At the DFT (r2SCAN) level, the N_i-S_Al defect pair (S off-center) in Al (space group Fm-3m) (108-site supercell, pair separation 3.49 Å, 1 common host neighbor, N coordinated by 4 Al and S by 3 Al) shows a displacement of S from the ideal lattice site of 0.86 Å.